Computed values

[r²SCAN] diffusion of the pair of substitutional Ag and a vacancy on Ni sites along the Σ5 (310)[001] symmetric tilt grain boundary in CsCl-type NiAl (remark: not checked against measurements): E_seg relative to the same defect in bulk NiAl (negative = bound) = -1.57 eV